Calculated properties

With vdW-DF3-opt2, we obtain for Pt3TeSe3 (R3m) a density of 10.79 g/cm^3, an energy above the lowest-energy combination of other phases of 16 meV atom⁻¹ and a density of states at the Fermi level of 0.34 per eV per atom.

Calculations on Lu2CrTaO7 (Imma) with r2SCAN+U yield a density of 8.96 g/cm^3 and an energy above the lowest-energy combination of other phases of 66 meV atom⁻¹.

Calculations on the scandium hafnium tantalum boride Sc3Hf2TaB12 (P6/mmm) with r2SCAN yield a density of 7.58 g/cm^3, an energy above the lowest-energy combination of other phases of 8 meV atom⁻¹, a cohesive energy (E_coh) of 6.94 eV/atom and a density of states at the Fermi level of 0.17 per eV per atom.

Calculations on β-InGaO3 with r2SCAN yield a density of 6.25 g/cm^3, an energy above the lowest-energy combination of other phases of 0 meV atom⁻¹ and a cohesive energy (E_coh) of 4.69 eV/atom.

With r2SCAN, we obtain for Al2Si7As2 (R3m) a density of 2.86 g/cm^3, an energy above the lowest-energy combination of other phases of 37 meV atom⁻¹ and a density of states at the Fermi level of 0.06 per eV per atom.

Calculations on r-BN with optB86b-vdW yield a density of 2.32 g/cm^3 and an energy above the lowest-energy combination of other phases of 7 meV atom⁻¹. Experimentally, it has a density of 2.25 g/cm³ (rhombohedral).

Calculations on the lithium hafnium nitride LiHf2N3 (Immm) with r2SCAN yield a density of 9.93 g/cm^3, an energy above the lowest-energy combination of other phases of -103 meV atom⁻¹ and a cohesive energy (E_coh) of 6.56 eV/atom.

Calculations on Mo3Si4O8S6 (P-62m) with r2SCAN+rVV10 yield a density of 3.58 g/cm^3 and a cohesive energy (E_coh) of 5.87 eV/atom.

Calculations on (C2H6)(CH4)(HCl)2(PCl2F) (P1) with r2SCAN+rVV10 yield a density of 1.35 g/cm^3, an energy above the lowest-energy combination of other phases of 34 meV atom⁻¹ and a cohesive energy (E_coh) of 3.42 eV/atom.

Calculations on Ba10Au5Al intermetallic (Fmm2) with r2SCAN yield a density of 6.36 g/cm^3, an energy above the lowest-energy combination of other phases of 55 meV atom⁻¹, a cohesive energy (E_coh) of 3.07 eV/atom and a density of states at the Fermi level of 0.82 per eV per atom.

With r2SCAN, we obtain for Sc3TiTa2 (P4mm) a density of 7.01 g/cm^3, an energy above the lowest-energy combination of other phases of 111 meV atom⁻¹, a cohesive energy (E_coh) of 5.34 eV/atom and a density of states at the Fermi level of 1.17 per eV per atom.

With PBEsol, we obtain for OsIr3Al4 intermetallic (Im-3m) a density of 13.62 g/cm^3, an energy above the lowest-energy combination of other phases of -9 meV atom⁻¹ and a density of states at the Fermi level of 0.15 per eV per atom.

With r2SCAN, we obtain for the titanium boride Ti5B6 (Cmmm) a density of 4.59 g/cm^3, an energy above the lowest-energy combination of other phases of 3 meV atom⁻¹, a cohesive energy (E_coh) of 6.46 eV/atom and a density of states at the Fermi level of 0.36 per eV per atom.

With r2SCAN, we obtain for the gallium nitride GaN (P63cm) a density of 4.46 g/cm^3, an energy above the lowest-energy combination of other phases of 288 meV atom⁻¹ and a cohesive energy (E_coh) of 4.18 eV/atom. In experiments on GaN (P63mc), the cohesive energy is 203 kcal/mol (heat of atomisation at 298 K). In experiments on GaN (wurtzite, P63mc), the density is 6.1 g/cm³ (300 K).

Calculations on Cs2Mg3W4O16 (I-42d) with r2SCAN+U yield a density of 4.64 g/cm^3 and an energy above the lowest-energy combination of other phases of 77 meV atom⁻¹.

With r2SCAN+U, we obtain for the copper indium aluminum oxide Cu6In5AlO12 (P-31m) a density of 6.24 g/cm^3 and an energy above the lowest-energy combination of other phases of 34 meV atom⁻¹.

Calculations on the strontium aluminum germanide Sr4Al7Ge16 (P-43n) with r2SCAN yield a density of 4.52 g/cm^3, an energy above the lowest-energy combination of other phases of 73 meV atom⁻¹, a cohesive energy (E_coh) of 3.77 eV/atom and a density of states at the Fermi level of 0.18 per eV per atom.

Calculations on the rhodium telluride Rh2Te (Fm-3m) with r2SCAN yield a density of 10.21 g/cm^3, an energy above the lowest-energy combination of other phases of 46 meV atom⁻¹, a cohesive energy (E_coh) of 4.60 eV/atom and a density of states at the Fermi level of 0.81 per eV per atom.

Calculations on LiY2MgZrN4 (R3m) with r2SCAN yield a density of 5.28 g/cm^3, an energy above the lowest-energy combination of other phases of 59 meV atom⁻¹, a cohesive energy (E_coh) of 5.58 eV/atom and a density of states at the Fermi level of 0.12 per eV per atom.

Calculations on SrGdTiVO6 (P21) with r2SCAN yield a density of 6.27 g/cm^3, an energy above the lowest-energy combination of other phases of 28 meV atom⁻¹ and a cohesive energy (E_coh) of 6.54 eV/atom.

Calculations on the potassium palladium oxide K2PdO2 (Immm) with PBEsol yield a density of 4.53 g/cm^3 and an energy above the lowest-energy combination of other phases of -49 meV atom⁻¹. When it is measured, the density is 4.436 g/cm³ (X-ray density, X-ray diffraction).

With r2SCAN+rVV10, we obtain for Ag3Ge5P6 (I-43m) a density of 5.28 g/cm^3, an energy above the lowest-energy combination of other phases of -15 meV atom⁻¹ and a cohesive energy (E_coh) of 3.71 eV/atom.

Calculations on PoTe2 (P-3m1) with r2SCAN+rVV10 yield a density of 7.26 g/cm^3 and a cohesive energy (E_coh) of 2.50 eV/atom.

Calculations on the indium tantalum selenide In3TaSe4 (I-43m) with r2SCAN+rVV10 yield a density of 5.93 g/cm^3, an energy above the lowest-energy combination of other phases of 168 meV atom⁻¹ and a cohesive energy (E_coh) of 3.92 eV/atom.

With r2SCAN+rVV10, we obtain for anti-Ruddlesden-Popper Ba4Bi2O a density of 6.32 g/cm^3, an energy above the lowest-energy combination of other phases of -56 meV atom⁻¹ and a cohesive energy (E_coh) of 4.12 eV/atom.

With PBEsol, we obtain for the lutetium magnesium hafnium nitride LuMgHf2N4 (Imma) a density of 10.94 g/cm^3, an energy above the lowest-energy combination of other phases of 15 meV atom⁻¹ and a density of states at the Fermi level of 0.14 per eV per atom.

With r2SCAN, we obtain for CuBS2 (P-4m2) a density of 4.08 g/cm^3, an energy above the lowest-energy combination of other phases of 95 meV atom⁻¹ and a cohesive energy (E_coh) of 4.35 eV/atom.

Calculations on the strontium lanthanum oxide Sr3LaO4 (P4/mmm) with r2SCAN yield a density of 5.66 g/cm^3, an energy above the lowest-energy combination of other phases of 44 meV atom⁻¹ and a density of states at the Fermi level of 0.17 per eV per atom.

Calculations on the potassium indium selenide KInSe (Pmn21) with r2SCAN+rVV10 yield a density of 3.84 g/cm^3, an energy above the lowest-energy combination of other phases of 132 meV atom⁻¹ and a cohesive energy (E_coh) of 2.93 eV/atom.

With r2SCAN+rVV10, we obtain for the sodium strontium phosphide NaSrP (P-62m) a density of 3.13 g/cm^3, an energy above the lowest-energy combination of other phases of -85 meV atom⁻¹ and a cohesive energy (E_coh) of 3.21 eV/atom.

Calculations on Ta4C3SCl (R3m) with r2SCAN yield a density of 10.97 g/cm^3, an energy above the lowest-energy combination of other phases of 41 meV atom⁻¹, a cohesive energy (E_coh) of 7.44 eV/atom and a density of states at the Fermi level of 0.24 per eV per atom.

Calculations on YScTi intermetallic (P63/mmc) with r2SCAN yield a density of 4.00 g/cm^3, an energy above the lowest-energy combination of other phases of 179 meV atom⁻¹, a cohesive energy (E_coh) of 4.10 eV/atom and a density of states at the Fermi level of 0.94 per eV per atom.